PBE gives Hf₂N₂O (No. 44) an average volume per atom of 20.5 Å3/atom.

HSEsol gives HfZrGe₂O₈ (No. 8) (lattice parameters set to HfZrTi₂O₈ values) a theoretical VBM–CBM gap of 5.12 eV.

PET-MAD-S 1.6+D3(BJ) (machine-learned potential) predicts that Bi₂Sb₄Te₉ (No. 164) (under biaxial strain of -4.5% in the (0001) plane) has an average volume per atom of 31.9 Å3/atom.

PBEsol predicts that B₂CS (No. 160) (at 1.5 GPa) has an effective mass of electrons of 0.35 m0.